According to DFT (PBEsol), random substitution of tungsten by tantalum in tungsten in Im-3m (12.0 per 100 lattice sites) has a minimum Ta–Ta nearest-neighbor distance of 2.75 Å, a minimum Ta–W nearest-neighbor distance of 2.71 Å and a minimum W–W nearest-neighbor distance of 2.69 Å.
According to DFT (PBEsol), the open step edge parallel to [11-2] between (111) terraces of platinum in Fm-3m (unreconstructed, one layer high, from the vicinal (243) surface with terraces 8.3 Å wide) (remark: such dipoles came out smaller than the few measured ones) has an electric dipole moment of one repeat length of step (positive for work function change ΔΦ < 0) of 0.223 D.
At the hybrid DFT (HSE06) level, Re on Ga's site in beta-Ga2O3 in C2/m (charge +1, spin 3/2, on the Ga site with 6 O at a mean 2.00 Å, about Cs symmetry, nucleus: Ga with 4 O at 1.82 to 1.85 Å, 3.39 Å from the atom with the most spin, mean of 2 alike) (remark: the isotropic part lacks core polarization) shows a ⁶⁹Ga isotropic hyperfine coupling of 15.5 MHz and a Ga-69 dipolar hyperfine constant A_dip (A∥ = A_iso + 2A_dip) of 1.16 MHz.
At the DFT (PBEsol) level, the band of the antisymmetric deformation of CH3 bonded to Al (4 modes per cell) at the reacting site before the step AlMe2* → AlMe* + Me* (earlier: AlMe3 monomer dissociates at its bond to Me) on a-InGaZnO₄, bare surface (1.2 nm² cell) (remark: such values missed their lab check in r2SCAN+rVV10; one small patch, and a learned potential made the glass) shows an intensity-weighted band centre (harmonic) of 1373 cm⁻¹.
At the rev-vdW-DF2 level, HfI on Hf/N-terminated HfN(100) shows a d(Hf_ads–N_surf), shortest of 2.06 Å, a minimum Hf(ads)-Hf(surf) bond distance of 3.07 Å, a d(I_ads–Hf_surf), shortest of 3.06 Å and an intra-adsorbate Hf–I bond length of 2.87 Å.
According to rev-vdW-DF2, a bilayer of HfSSe (S-Hf-Se from the bottom) on HfSSe (Se-Hf-S from the bottom) sliding from AcB CaB to AcB AbC stacking (sites lettered from the bottom, anions in capitals) (remark: not checked against measurements) has a lattice constant a (taken from the isolated layer and kept fixed) of 3.675 Å, a change in the electrostatic potential discontinuity, top-side minus bottom-side vacuum of 48.1 mV, a reversible 2D polarisation P⊥ (half the absolute change in perpendicular dipole moment per unit area) of 0.213 pC/m, a 2D stiffness coefficient C11 of a single layer of 77.6 N/m and a 2D stiffness coefficient C12 of a single layer of 14.8 N/m.
According to DFT (r2SCAN), a V_O–H pair near the orthorhombic HfO₂(100)/amorphous SiO₂ heterointerface (0.7 Å into the orthorhombic HfO2 from interface 1) (remark: one site in one model; the defect moves or rebonds away from this site; the passivant doesn't stay bonded at the defect; its depth differs with its charge; not checked against measurements) has a binding energy of H relative to a free H atom (positive if bound), charge state +2 before and after binding of -0.03 eV, a binding energy (positive if bound) relative to a free H atom (Fermi level at the VBM of orthorhombic HfO2) of 4.87 eV and a binding energy (positive if bound) relative to a free H atom (Fermi level at mid-gap of orthorhombic HfO2) of 2.43 eV.
At the LAK on r²SCAN geometries level, an O atom (bonded to 2 In and 1 Zn; 3.15 Å from the defect) at an O vacancy holding two H (charge 0; as two H on metals; the missing O was bonded to 1 In and 2 Ga; nearest metals Ga at 2.1 Å, In at 2.1 Å, Ga at 2.4 Å, Ga at 3.2 Å and In at 3.7 Å) in amorphous multicomponent oxide with In, Ga and Zn cations in a mole ratio of 3:2:1 (remark: such values missed their lab check; a learned potential made the glass) shows a ¹⁷O QCC (C_Q) of 4.65 MHz.
At the DD-PBE0 level, one absorbed water molecule (undissociated or split into a hydroxyl pair) in an amorphous oxide with cation ratio In:Ga:Zn = 1:2:1 (at a site beside a void where it rests at charge 0 as two hydroxyls, with O bonded to Ga at 1.96 Å, Ga at 1.98 Å, and O bonded to In at 2.22 Å, In at 2.27 Å, In at 2.28 Å, Fermi level at the conduction band minimum, against water vapour) (remark: a learned potential made the glass; not checked against measurements, and a related check on crystals missed; without dispersion; one site in one model) shows a ΔEf (charge 0) of -1.52 eV.
At the LDA on r²SCAN+rVV10 geometries level, a freestanding Hf₀.₅Zr₀.₅O₂ membrane with (101) faces and 6 cation layers, derived from the tetragonal P42/nmc polymorph (indexed on a 3.6 × 3.6 × 5.2 Å cell, Hf and Zr in alternate planes, bare, doped with 1 N for O and 1 F for O per 45 Å² cell, dopants in the second cation layer) (remark: not checked against measurements; the doped film is only metastable) shows a N incorporation energy from HF and NH₃ with H₂O formed of 1.687 eV per N and a vacuum-level step change ΔΔE_vac (doped minus undoped, dopant side minus opposite side) of -0.76 eV.
According to LAK on r²SCAN geometries, an In atom (bonded to 5 O; 3.78 Å from the defect) at an O vacancy with one H 2.1 Å away (charge -1; as H on metal; the missing O was bonded to 3 In and 1 Zn; the metals nearest to the vacant site are In at 1.6 Å, In at 1.8 Å, Zn at 2.4 Å, In at 2.8 Å and In at 3.5 Å) in amorphous multicomponent oxide with In, Ga and Zn cations in a mole ratio of 10:1:1 (remark: such values missed their lab check, which had only other elements; a learned potential made the glass; it may ionize in a larger cell; metals trap two of the electrons, and in HSE06 such forms are almost never as stable as charge +1) has a ¹¹⁵In NQCC (C_Q) of 224 MHz.
According to LAK on r²SCAN geometries, Al-doped GaN (P63mc, 1.39% of Ga sites substituted, 6.1×10²⁰ cm⁻³) (periodic array of neutral dopants, at the undoped r2SCAN lattice, no spin-orbit coupling) (remark: not checked against measurements) has a ΔE_VBM (doped minus undoped, host cores aligned) of -0.011 eV, a spectral weight retained by the valence band edge of 99 %, a percentage contribution of aluminum to the valence band maximum (VBM) of 0.1 %, a doping-induced conduction band edge shift (aligned at the host cores) of 0.013 eV, a remaining spectral weight at the bottom of the conduction band of 100 % and a projection of the CBM state onto Al of 0.3 %.
According to hybrid DFT (HSE06), N on O's site in alpha-quartz GeO2 in P3121 (net spin 1 μB at charge 0 and 0 μB at charge -1) (remark: such barriers missed their lab check, and real ones can be far lower) has a classical thermal barrier for electron capture from the 1D configuration-coordinate model, starting charge state 0 of 0.17 eV, a Marcus activation energy for electron capture by the defect in charge state 0 of 0.18 eV, a classical barrier to hole trapping by the defect in charge state -1, from configuration-coordinate curves of 1.50 eV and a Marcus barrier for valence-band hole capture by the -1 charge state of 1.25 eV.
At the r²SCAN on r²SCAN+rVV10 geometries level, the adsorbed product of the step NMe2* → NMe* + CH3* (earlier: NMe2 is adsorbed alone) on pristine Rh(111) (coverage 1.01 per nm²) (remark: the product may have lower forms) shows a WF after adsorption of 4.32 eV.
According to DFT (r2SCAN), an In atom (bonded to 6 O; 3.56 Å from the defect) at an O vacancy (charge +2; the missing O was bonded to 3 In and 2 Zn; nearest metals In at 2.3 Å, Zn at 2.5 Å, In at 2.5 Å, Zn at 2.5 Å and In at 2.6 Å) in amorphous In-Ga-Zn oxide (In:Ga:Zn = 4:1:1) (remark: not checked against measurements; a learned potential made the glass; includes a lasting rearrangement of the glass; without the cell's charged background, about 0.2 eV higher per unit of positive charge; with the core hole its sign may differ) has an initial-state indium 1s core-electron binding energy minus its mean value in the film without defects of -0.38 eV and an In 1s binding energy shift in the initial-state approximation, relative to the same atom without the defect of 0.06 eV.
According to DFT (r2SCAN), Al:ZrO₂ in the antipolar Pbca phase, 12.5 cation% Al, with compensating V_O on 3.12% of O sites (clamped to the polar phase's (001) plane at -2% biaxial strain, in its own lowest orientation, one quasi-random Zr28Al4O62 cell) (remark: not checked against measurements; the polar phase is strongly distorted) has a relative energy with respect to the ferroelectric Pca2_1 film of 24.2 meV per formula unit.